Calculated properties

crystal & case & method & remark & change in work function on coating [eV] \\
\hline
bare Rh(111) surface & ordered monolayer of the carboxylic acid C8H8O2 (R-COOH → RCOO* + ½ H2, R = benzyl), grafting density 3.22 molecules/nm², 1 per simulation cell & r²SCAN+rVV10 on rev-vdW-DF2 geometries & this kind of calculation missed its lab check; such changes were mostly too negative & -1.17 \\
bare TiN(100) surface & ordered monolayer of the phosphonic acid C11H23O3P (R-PO(OH)2 → RPO3H* + ½ H2, R = undec-10-enyl), grafting density 3.2 molecules/nm², 2 per simulation cell & r²SCAN+rVV10 on rev-vdW-DF2 geometries & this kind of calculation missed its lab check; such changes were mostly too negative & 0.70 \\